Calculated properties

| crystal | symmetry | case | method | remark | result |
|---|---|---|---|---|---|
| ZnS | No. 216 | chlorine on the sulfur sublattice at the Zn-core 30° Shockley partial dislocation, Burgers vector 1/6⟨112⟩, line along ⟨110⟩, glide plane (111), core structure: glide set, unreconstructed, one defect per 15.2 Å of line | HSE06 on r²SCAN geometries | the same calculation in r2SCAN missed its lab check in Si; only the best place tried, as it's hardly bound or is repelled; includes the potential of a charged line, which depends on the cell | defect–dislocation binding energy for q = +1, positive for attraction -0.29 eV |
| N vacancy near the interface, SiO2 on Si3N4 | - | 1.1 Å into the amorphous SiO2 from interface 1, at a site bonded to 3 Si | TASK | one site in one model; the defect moves or rebonds away from this site; its rebonding leaves an atom further out short of a bond; not converged with the cell's size; the same calculation in HSE06 missed its lab check | effective Hubbard correlation energy U of the defect at charge 0 1.27 eV |
| reaction ZrCl4* + AlCl3* → AlCl4* + ZrCl3* on Al-terminated D023-ZrAl3(110) | - | - | harmonic transition-state theory on RPBE//rev-vdW-DF2 | a much lower path may exist; further bonds break past the saddle | log10 of the forward rate constant in site⁻¹ s⁻¹ at 200 °C and unit coverages -10.8; log10 of the forward rate constant in site⁻¹ s⁻¹ at 300 °C and unit coverages -6.7; log10 of the forward rate constant in site⁻¹ s⁻¹ at 400 °C and unit coverages -3.9; log10 of the reverse rate constant in s⁻¹ at 300 °C, per site at unit coverages 1.0 |
| Sn-doped m-ZrO2 (P21/c), 6.25 cat% Sn | - | clamped to the polar phase's (111) plane at -2% biaxial strain, in its own lowest orientation, one quasi-random Zr30Sn2O64 cell | HSE06 on r²SCAN+rVV10 geometries | not checked against measurements; the monoclinic phase is strongly distorted | offset of the highest occupied level from that of the polar Pca2_1 film, aligned at the anions -0.12 eV; ΔE_CBM vs polar Pca21 film (anion alignment) 0.08 eV |
| Al2O3 on (0001) Al0.25Ga0.75N | - | added O atom (bonded to 1 Al at 1.81 Å and 2 Ga at 1.93 to 1.94 Å; 1.2 Å into the Al0.25Ga0.75N from the interface at the N face (000-1) of Al0.25Ga0.75N) at an N dangling bond (backed by two Ga and one Al) with O in place of the N (charge 0; 1.2 Å into the Al0.25Ga0.75N from the interface at the N face (000-1) of Al0.25Ga0.75N) in a stack | PBEsol ΔSCF on HSE06 geometries | atoms' shifts narrowly missed their lab check; one small model of the interface; the glass has partly ordered; includes this model's interface dipole | ΔE_B(O 1s) referenced to the average line position inside the a-Al2O3 layer without the defect 0.07 eV; initial-state component of the O 1s binding-energy shift, referenced to the average peak position inside the pristine a-Al2O3 0.87 eV; total minus initial-state O 1s BE shift, both measured from the mean line inside the amorphous Al2O3 with the defect absent -0.80 eV |
| 2H-MoTe2 (space group P63/mmc) with I replacing 2.08% of the Te atoms (5.4×10²⁰ cm⁻³) | - | bulk layered crystal, periodic array of neutral dopants, at the undoped r2SCAN+rVV10 lattice, no spin-orbit coupling | r²SCAN on r²SCAN+rVV10 geometries | the same calculation in HSE06 missed its lab check | theoretical dopant-induced band-gap change ΔE_g between host-derived band edges -0.027 eV |
| SiH2CH3 on the Si-terminated (10-12) surface of TaSi2 precovered with 7.9 Br/nm² | - | 1.53 nm² cell | rev-vdW-DF2 | the surface itself rearranges; the layer rearranges into a higher form than its reference, and a lower one may exist; the layer has a lower arrangement that the search missed; may include a further rebuilding of the surface | minimum Si(ads)-Si(surf) bond distance 2.41 Å; maximum C–H bond distance in the adsorbate 1.10 Å; C–Si bond length in the adsorbate 1.88 Å; maximum Si–H bond distance in the adsorbate 1.50 Å |
| the reaction ScCp3* → Sc(cyclo[CCHCHCHCH])Cp2* + H* on Al/Sc-terminated Al3Sc(111) precovered with 2.5 CH3CH(CH2)CH3 per nm² | - | 2.03 nm² cell | harmonic transition-state theory on r²SCAN+rVV10//rev-vdW-DF2 | the same calculation in rev-vdW-DF2 missed its lab check on clean surfaces' barriers; may be too fast, as any rise to the separated fragments isn't counted | lg(k_fwd/s⁻¹) at 200 °C 8.3; lg(k_fwd/s⁻¹) at 300 °C 9.0; lg(k_fwd/s⁻¹) at 400 °C 9.5 |
| reaction AlH2(EtCp)* → AlH2* + (EtCp)* on Al-terminated Ni2Al3(10-11) | - | - | rev-vdW-DF2 | this method missed its lab check | energy of the activated complex relative to the reactant in the gas phase -1.96 eV |
| amorphous InGaO_x (In/Ga = 1/5) | - | O atom (bonded to 4 Ga; 3.44 Å from the defect) at interstitial H (charge -1; as a hydroxyl; nearest metals Ga at 2.4 Å, Ga at 2.5 Å, Ga at 2.5 Å, Ga at 2.7 Å and Ga at 2.8 Å) | r2SCAN | such values missed their lab check; a learned potential made the glass; metals trap two of the electrons, and in HSE06 such forms are almost never as stable as charge +1 | ¹⁷O quadrupolar coupling constant C_Q -2.82 MHz; asymmetry η_Q of the quadrupole coupling tensor 0.32 |
| a shorted capacitor of polar (Pca21) Hf0.5Zr0.5O2 (001) between W(110) electrodes | - | 8 cation planes thick, ordered alloy, bcc W strained to fit the film, abrupt single-domain model, polarization counted from cubic fluorite, with Hf in place of all the outermost cations at its top interface, polarized toward the top interface, planes counted from the interface that the polarization points away from | r²SCAN+rVV10 | not checked against measurements | mean net Bader charge on the cations of cation layer 1 2.45 e; mean net Bader charge on the cations of cation layer 2 2.67 e; mean net Bader charge on the cations of cation layer 3 2.67 e; mean net Bader charge on the cations of cation layer 4 2.67 e; mean net Bader charge on the cations of cation layer 5 2.67 e; mean net Bader charge on the cations of cation layer 6 2.67 e |
| bilayer of GaSe-type Ga2SeTe (Te-Ga-Ga-Se from the bottom) on SnSe2 in AbC BccB stacking | - | sites lettered from the bottom, anions in capitals, strained to a common lattice | LDA | not checked against measurements; rough, as the gap is nearly or fully closed | energy relative to AbC AbbA stacking 8.19 meV per unit cell; van der Waals gap (distance between facing atomic planes) 3.063 Å; electrostatic potential of the top vacuum region relative to the bottom one 153.5 mV; interlayer shear mode of rigid layers 16.1 cm^-1; interlayer breathing mode frequency in the rigid-layer approximation 27.5 cm^-1 |
| Ni(CH2CHCH2)2(a) → Ni(CH2CHCH2)(CH2CCH2)(a) + H(a) on Si-terminated NiSi2(111) predosed to a coverage of 7.8 Cl atoms/nm² | - | 1.15 nm² cell | harmonic transition-state theory on r²SCAN+rVV10//rev-vdW-DF2 | the same calculation in rev-vdW-DF2 missed its lab check on clean surfaces' barriers; the surface itself rearranges; the layer rearranges into a higher form than its reference, and a lower one may exist; may be too fast, as any rise to the separated fragments isn't counted | log10 of the reactive sticking coefficient at 300 °C, neglecting site blocking by the layer -21.0 |
| hydroxylated (-111) face of monoclinic-phase ZrO2 bearing 4.5 bridging OH groups per square nanometer | - | surface O atom (bonded to H and Zr; accepting an H bond from O; 0.4 Å above the adsorbate-free surface's top heavy atom) beside intact adsorbed 1,3-dimethylimidazol-2-ylidene, coverage 0.75 per nm² | PBEsol ΔSCF on r²SCAN+rVV10 geometries | its lab check passed, but had no case like this; a bond of the surface opens | E_B(O 1s) (adsorbate-free surface E_vac = 0, calibrated to one experimental line) 535.44 eV; binding energy offset of the oxygen 1s photoemission peak from the substrate's own peak 0.62 eV |
| polar orthorhombic (Pca21) ZrO2 with Ti on 12.5% of the cation sites | - | (001) film at 0% biaxial strain, one quasi-random Zr28Ti4O64 cell, uniform polarization reversal through the tetragonal structure | HSE06 on r²SCAN+rVV10 geometries | - | theoretical E_gap (at the transition state) 4.73 eV |
| ordered Hf0.5Zr0.5O2 | No. 7 | Ta replacing Hf, net spin 2 μB at charge -1 and 1 μB at charge -2 | HSE06 | one charge is never the lowest (negative U); such energies were too low in their lab check | E_opt (vertical), electron photoionization to the conduction band from charge -2 1.96 eV |
| hydrogen abstraction from HCOOH* by acac*, yielding HCOO* and Hacac*, on Ir(100) | - | Hacac: acetylacetone (enol), acac: acetylacetonate | rev-vdW-DF2 | not checked against measurements | reaction energy for separately adsorbed reactants and products -0.68 eV |
| unpassivated, adsorbate-free Ge(001) surface, 2×1 | - | reaction GeH3C4H9(g) → GeH2C4H9* + H* (dissociative adsorption) at the two atoms of one dimer (bare Ge and bare Ge), 2.56 nm² cell | r²SCAN+rVV10 | - | ZPE correction to the activation barrier, relative to the adsorbed state -0.04 eV; difference in zero-point energy between the transition state and the separated reactants -0.06 eV; change in zero-point energy on adsorption, before reaction -0.01 eV; zero-point vibrational energy (ZPVE) correction to the reaction energy of the product relative to the separated reactants 0.01 eV |
| a free-standing (101) film of 6 cation layers cut from tetragonal (P42/nmc) ZrO2 | - | indexed on a 3.6 × 3.6 × 5.2 Å cell, 1×2 cell, bare, doped with 2 La for Zr and 1 O vacancy per 91 Å² cell, dopants in the outermost cation layer | one-shot HSE06 on r²SCAN+rVV10 orbitals and geometries | not checked against measurements; the k-mesh can miss a band edge | depth of the valence band maximum below the vacuum level of the face near the dopants 7.39 eV; IE (face away from the dopants) 8.06 eV; electron affinity (EA) at the face closest to the dopants 1.66 eV; surface electron affinity on the side of the slab furthest from the dopant atoms 2.33 eV; theoretical E_gap (counting any surface states) 5.73 eV |
| NbB2 | P6/mmm | Ti migration by the interstitial mechanism | r2SCAN | - | net Bader charge of the Ti atom in the transition state 0.81 e; transition-state titanium magnetic moment 0 μ_B; relaxation volume at the saddle point 22.2 Å3; d_min(Ti-B) at the TS 1.98 Å; d_min(Ti-Nb) at the TS 2.04 Å |
| α-cristobalite SiO2(101) with a single-silanol density of 4.9 nm⁻² | - | band of the antisymmetric deformation of CH3 bonded to N (8 modes per cell) at the reacting site after the step O-Mo(NMe2)3* → O-MoH(NMe2)2* + MeN=CH2 (earlier: Mo(NMe2)4 binds at O-H and loses NMe2 as HNMe2), 1.6 nm² cell | PBEsol | not checked against measurements; the product may have lower forms | infrared intensity per cell for polarization perpendicular to the surface 28 km/mol |
| sphalerite-type AlN with Li and Ti occupying 2.08% and 4.17% of the cation sublattice, respectively | - | stress-free, one quasi-random Al45Ti2LiN48 cell | r²SCAN+rVV10 | - | cell volume normalised by the number of cation sites 20.99 Å3 |
| SnF4(001) slab | - | reaction Sn(SCH3)* + F* + CH3SH(g) → Sn(SCH3)2* + HF(g) at a top Sn atom (originally bonded to 6 F), 1.65 nm² cell | rev-vdW-DF2//r²SCAN+rVV10 | not checked against measurements; a state may be metastable | reaction energy of the ligand's uptake 0.15 eV |
| zircon-type HfSiO4 | - | Ti replacing Hf neighboring an interstitial H atom, charge 0, C1 symmetry, local vibrational mode: the highest of 3, mainly a stretch of O-H | r2SCAN | - | change in harmonic wavenumber upon deuteration at the defect's H site -926.0 cm^-1; harmonic frequency ratio r = ω(H)/ω(D) for deuterium substitution of the defect's hydrogen 1.374; change in harmonic vibrational frequency on ¹⁸O labelling of one ¹⁶O lying 0.98 Å from the H of the defect -10.8 cm^-1 |
| amorphous GaZnO_x (Ga/Zn = 1/1) | - | O atom (neighbours Ga at 1.83 Å (which has 4 O), Zn at 1.88 Å (3 O), Zn at 1.95 Å (4 O)), defect-free, quenched sample 3 | HSE06 ΔSCF on r²SCAN geometries | not checked against measurements; a learned potential made the glass | ΔE_B(O 1s) with respect to the pristine-film O average -0.10 eV |
| clean (001)-oriented monoclinic HfO2 surface | - | F atom (bonded to W; one of 2 alike) of intact adsorbed WF6, coverage 0.95 per nm² | PBEsol ΔSCF on r²SCAN+rVV10 geometries | not checked against measurements; the surface is metastable, as it has a lower form; at best metastable, as a reacted form is lower; a bond of the surface opens; less sure, as electrons probably drifted into a level that the hole pulls down | F 1s binding energy shift relative to F bonded to W in gas-phase WF6 -1.40 eV |
| 4H-SiC | - | B replacing C neighboring a Si-on-C antisite defect, 4H polytype, charge +1, on the C site with 4 Si at 1.89 Å, atom: B with 4 Si at 1.92 to 2.12 Å, part of the defect | r²SCAN ΔSCF | such values missed their lab check, which had only other elements | B 1s BE shift due to initial-state effects, relative to the B-on-Si defect at q = -1 -0.86 eV |
| interstitial O near the interface of amorphous HfO2 on amorphous In2O3 | - | 2.3 Å into the amorphous In2O3 from interface 2, bonded to 1 In + 1 O at charge +2, bonded to 3 In at charge -2 | TASK | one site in one model; the glass itself may hold the carrier; the defect moves or rebonds away from this site; not converged with the cell's size; its depth differs with its charge; the same calculation in HSE06 missed its lab check | ε(0/-2) − E_VBM, a-In2O3 1.25 eV |
| unmodified NiAl (110) surface | - | ordered monolayer of the carboxylic acid C7H6O2 (R-COOH → RCOO* + ½ H2, R = phenyl), 4.33 molecules per nm², 2 per cell | rev-vdW-DF2 | - | avg. no. of bonds to substrate 2 per molecule; average O–Al bond length (molecule–surface) 1.89 Å |
| gaseous Ta(SH)2 | - | name: bis(sulfanyl)tantalum | G0W0@ωB97X-D3(BJ)//ωB97X-D3(BJ) | not checked against measurements; a ground state's spin is unsure | electron binding energy of occupied level 1, numbered downward from the highest with degenerate levels taken together 7.2 eV; electron binding energy of occupied level 2, numbered downward from the highest with degenerate levels taken together 7.8 eV; electron binding energy of occupied level 3, numbered downward from the highest with degenerate levels taken together 7.8 eV; electron binding energy of occupied level 4, numbered downward from the highest with degenerate levels taken together 10.3 eV; electron binding energy of occupied level 5, numbered downward from the highest with degenerate levels taken together 10.7 eV; electron binding energy of occupied level 6, numbered downward from the highest with degenerate levels taken together 10.8 eV |
| amorphous GaZnO_x (Ga/Zn = 1/2) | - | O atom (bonded to 3 Ga at 1.85 to 1.89 Å), defect-free, quenched sample 4 | r2SCAN | such values missed their lab check; a learned potential made the glass | ¹⁷O quadrupolar coupling constant C_Q 5.80 MHz; asymmetry η_Q of the quadrupole coupling tensor 0.23 |
| CHC* → C2* + H* step on a η2-CuAl(001) slab with Al/Cu termination, Miller indices referred to axes b < c < a | - | - | RPBE//rev-vdW-DF2 | - | forward activation barrier from the adsorbed reactant 1.13 eV |